Simulation summary

When rock-salt CaO (space group Fm-3m) (-1% biaxial strain in the (111) plane) is calculated with r²SCAN, the E(ε) − E(0) is 2.430 meV atom⁻¹ and the avg. in-plane stress (+ = tension) is -2.568 GPa.
We ran PET-OMat-S+D3(BJ) (machine-learned potential) on ordered MgSn0.5Si0.5N2 (space group I-42m, #121) (uniaxially strained by -1.5% along [100]) and found that its E(ε) − E(0) is 0.807 meV atom⁻¹ and its stress along the uniaxial loading direction (positive for tension) is -1.365 GPa.
We ran r²SCAN on Cd2Hg2ZnSe5 (space group R3m) (+1.2% biaxial strain in the (10-10) plane) and found that its E(ε) − E(0) is 1.835 meV atom⁻¹ and its avg. in-plane stress (+ = tension) is 0.879 GPa.
When RbNaMgO2 (space group C2/c) (+3% biaxial strain in the (001) plane) is calculated with MACE-MPA-0 (machine-learned potential), the E(ε) − E(0) is 7.721 meV atom⁻¹ and the avg. in-plane stress (+ = tension) is 2.334 GPa.
When ordered Mg0.25Zn0.75O (space group P3m1, #156) (uniaxially strained by +2.25% along [0001]) is calculated with rigid-ion Morse (force field), the E(ε) − E(0) is 1.744 meV atom⁻¹ and the stress along the uniaxial loading direction (positive for tension) is 2.256 GPa.
When AlB2N2P (space group I-4m2, #119) (uniaxially strained by -1.5% along [110]) is calculated with GGA-PBEsol, the E(ε) − E(0) is 1.894 meV atom⁻¹ and the stress along the uniaxial loading direction (positive for tension) is -4.394 GPa.
When the Ba-Rh-Zn compound Ba2Rh2Zn (space group R-3m, #166) (biaxially strained by -1.6% in the (0001) plane) is calculated with r²SCAN (remark: doubtful: two programs disagree under PBEsol), the E(ε) − E(0) is 7.500 meV atom⁻¹.
We ran PET-OMat-S (machine-learned potential) on the Y-Ag-Zn compound YAg2Zn2 (space group I4/mmm, #139) (biaxially strained by -1.2% in the (110) plane) and found that its E(ε) − E(0) is 2.308 meV atom⁻¹ and its avg. in-plane stress (+ = tension) is -1.581 GPa.
We ran r2SCAN+D3(BJ) on Ca4H6BrCl (space group C2/m, #12) ((010) plane strained biaxially by +1.5%, remaining dimensions unchanged) and found that its E(ε) − E(0) is 2.131 meV atom⁻¹ and its avg. in-plane stress (+ = tension) is 1.546 GPa.
We ran PET-OMat-S (machine-learned potential) on ordered ZnSe0.25S0.5Te0.25 (space group Cm, #8) (+3.6% strain along [100], no Poisson relaxation) and found that its E(ε) − E(0) is 8.611 meV atom⁻¹ and its stress along the uniaxial loading direction (positive for tension) is 3.210 GPa.
When Al3NPAs (space group P3m1, #156) (uniaxially strained by +2% along [1-100]) is calculated with vdW-DF2, the E(ε) − E(0) is -2.238 meV atom⁻¹ and the stress along the uniaxial loading direction (positive for tension) is -3.321 GPa.
When ordered Sn0.125Si0.875 (space group R3, #146) (biaxially strained by +3% in the (0001) plane) is calculated with optPBE-vdW, the E(ε) − E(0) is 15.17 meV atom⁻¹ and the avg. in-plane stress (+ = tension) is 3.866 GPa.
We ran GGA-PBEsol on hexagonal delafossite YCuO2 (uniaxially strained by -1.6% along [0001]) and found that its E(ε) − E(0) is 2.614 meV atom⁻¹ and its stress along the uniaxial loading direction (positive for tension) is -3.436 GPa.
When Al4N3P (space group Pm, #6) (biaxially strained by -1.5% in the (001) plane) is calculated with LDA, the E(ε) − E(0) is 5.189 meV atom⁻¹ and the avg. in-plane stress (+ = tension) is -4.616 GPa.
When LiCaCoH6 (space group F-43m) (+2% biaxial strain in the (110) plane, other dimensions held) is calculated with GGA-PBEsol, the E(ε) − E(0) is 2.342 meV atom⁻¹ and the avg. in-plane stress (+ = tension) is 2.155 GPa.
When Al3PAs2 (space group I-4m2) (-0.8% biaxial strain in the (110) plane) is calculated with GFN1-xTB (tight binding), the E(ε) − E(0) is 0.760 meV atom⁻¹ and the avg. in-plane stress (+ = tension) is -0.720 GPa.
When B2PAs (space group Pmc2_1, #26) (biaxially strained by -1.2% in the (001) plane) is calculated with rSCAN, the E(ε) − E(0) is 5.235 meV atom⁻¹ and the avg. in-plane stress (+ = tension) is -5.582 GPa.
We ran r²SCAN on Na2TaBiO6 (space group R3) (-0.8% biaxial strain in the (10-10) plane) and found that its E(ε) − E(0) is 1.314 meV atom⁻¹ and its avg. in-plane stress (+ = tension) is -2.091 GPa.
We ran MACE-MPA-0 (machine-learned potential) on tantalum arsenide (space group I4_1md, #109) (applied [001]–[110] shear of +1.5%) and found that its E(ε) − E(0) is 1.685 meV atom⁻¹ and its shearing stress is 2.062 GPa.
We ran GAM on Ir2SnPb3 (space group Pn-3m) (+4.5% shear strain between [001] and [110]) (remark: doubtful) and found that its E(ε) − E(0) is 2.814 meV atom⁻¹.
When ordered Ga0.2Al0.8N (space group Imm2, #44) (uniaxially strained by -0.5% along [100]) is calculated with r²SCAN, the E(ε) − E(0) is 0.313 meV atom⁻¹ and the stress along the uniaxial loading direction (positive for tension) is -1.696 GPa.
We ran PET-OMat-S (machine-learned potential) on Be2SnSiAs4 (space group I-4) (-1.6% biaxial strain in the (110) plane) and found that its E(ε) − E(0) is 5.205 meV atom⁻¹ and its avg. in-plane stress (+ = tension) is -2.548 GPa.
When α-arsenic tritelluride (-4.5% strain along [001], no Poisson relaxation) is calculated with SCAN+rVV10, the E(ε) − E(0) is 9.503 meV atom⁻¹ and the stress along the uniaxial loading direction (positive for tension) is -2.396 GPa.
When BiSbV2O8 (space group P2, #3) ((100) plane strained biaxially by +4.5%, remaining dimensions unchanged) is calculated with GGA-PBEsol, the E(ε) − E(0) is 10.68 meV atom⁻¹ and the avg. in-plane stress (+ = tension) is 2.165 GPa.
When Se2S (space group C2, #5) (biaxially strained by +2.4% in the (010) plane) is calculated with r2SCAN+D3(BJ), the E(ε) − E(0) is 5.450 meV atom⁻¹ and the avg. in-plane stress (+ = tension) is 1.401 GPa.
We ran r2SCAN+D4 on CaMgS2 (calcium magnesium sulfide) (space group P4/mmm, #123) ((001) plane strained biaxially by +3.6%, remaining dimensions unchanged) and found that its E(ε) − E(0) is 26.60 meV atom⁻¹ and its avg. in-plane stress (+ = tension) is 5.153 GPa.
When BaLaS2F (space group P4/nmm) (+0.5% biaxial strain in the (100) plane) is calculated with PET-OMat-S (machine-learned potential), the E(ε) − E(0) is 0.404 meV atom⁻¹ and the avg. in-plane stress (+ = tension) is 0.472 GPa.
When the Zr-Ag-Au-In compound Zr8AgAuIn2 (space group C2/m, #12) ((001) plane strained biaxially by +3%, remaining dimensions unchanged) is calculated with r²SCAN (remark: doubtful), the E(ε) − E(0) is 22.88 meV atom⁻¹.
When SnS2 (space group Fd-3m) (+5.4% shear strain between [001] and [110]) is calculated with MACE-MPA-0 (machine-learned potential), the E(ε) − E(0) is 7.385 meV atom⁻¹ and the shearing stress is 1.843 GPa.
When wurtzite-stannite MgCu2SiS4 (biaxially strained by +0.5% in the (001) plane) is calculated with r²SCAN, the E(ε) − E(0) is 0.424 meV atom⁻¹ and the avg. in-plane stress (+ = tension) is 0.728 GPa.
When PbNb2O6 (space group C2/m) (-1.5% biaxial strain in the (001) plane) is calculated with MACE-MPA-0 (machine-learned potential), the E(ε) − E(0) is 3.598 meV atom⁻¹ and the avg. in-plane stress (+ = tension) is -2.450 GPa.
We ran GGA-PBEsol on MgZn4Se2Te3 (space group I-4m2) (+1.2% uniaxial strain along [001]) and found that its E(ε) − E(0) is 0.424 meV atom⁻¹ and its stress along the uniaxial loading direction (positive for tension) is 0.465 GPa.